Computed values

Formula & Symmetry & System & Functional & Remark & Formation enthalpy [eV per atom] \\
\hline
Mg$_{3}$PSb & Cmme & - & DFT (PBE) & - & -0.34 \\
Mo$_{2}$Ti$_{2}$CN & I$\bar{4}$m2 & - & r2SCAN meta-GGA & - & -0.66 \\
TiRbCsF$_{6}$ & P3m1 & - & DFT (PBE) & doubtful: it includes the strain energy of another functional's geometry & -3.24 \\
ordered In$_{0.6}$Al$_{0.2}$Ga$_{0.2}$As & Cm & - & DFT (PBEsol) & - & -0.26 \\
ordered Sc$_{2}$Se$_{0.5}$Te$_{0.5}$S$_{2}$ & - & 2D sheet & DFT (PBE) & - & -1.57 \\
Ni$_{6}$PdCoGe$_{4}$Si$_{4}$ & Cm & - & PET-OMat-S (machine-learned potential) & - & -0.38 \\
NaHFCl & R3m & - & r2SCAN meta-GGA & - & -1.84 \\
rhombohedral GaLaO$_{3}$ & - & - & SevenNet-l3i5 (machine-learned potential) & - & -2.68 \\